DFT results

At the PBEsol level, Al₃Ag₂LiO₆ (C2/m, monoclinic) (using the LiAg₂Ga₃O₆ cell parameters) (remark: without LO-TO splitting) shows a highest phonon wavenumber at q = 0 (without LO–TO splitting) of 649 cm⁻¹.
According to HSE06+D3, Ga2TeSe (P-6m2) (remark: without LO-TO splitting) has a highest phonon wavenumber at q = 0 (without LO–TO splitting) of 300 cm⁻¹.
At the PBEsol level, GaTiSi (Cmcm, orthorhombic) (P = 12 GPa) (remark: without LO-TO splitting) shows a highest phonon wavenumber at q = 0 (without LO–TO splitting) of 444 cm⁻¹.
According to r2SCAN+D3(BJ), Zr₃HfCl₈ (R3m, rhombohedral) (remark: without LO-TO splitting) has a highest phonon wavenumber at q = 0 (without LO–TO splitting) of 340 cm⁻¹.